At the HISS level, a (11$\bar{2}$0) slab of cesium indium vanadium chloride (CsInVCl$_6$) in P312 (slab thickness = 9.8 Å) (remark: not the ground state; doubtful: the result may owe much to the strain of another method's geometry) shows an ionization potential (IP) of 6.54 eV.